r²SCAN gives Ti3MoAl2 (space group Cmmm) (on the lattice of Ti3MoGa2) a K0 of 154 GPa.

MACE-MPA-0 (machine-learned potential) gives Lu3 O14 Ta2 Y3 (space group C2) a K0 of 141 GPa.